First-principles data

## MgRhSi2 (space group Cmcm), (010) surface, 17.9 Å film
LDA results
work function φ: 3.79 eV

## (111) AgPd3 surface (space group Pm-3m), thickness t = 6.8 Å
r2SCAN+SOC results
work function φ: 5.06 eV

## Co2Sc3Zr2, (001)-cut slab, thickness ≈ 15 Å, indices referred to the ordered cell, Y substituted for the outermost Sc
PBEsol results
work function φ: 2.64 eV

## (010) IrTi surface (space group Cmcm), thickness t = 4.1 Å
r2SCAN results
work function φ: 4.38 eV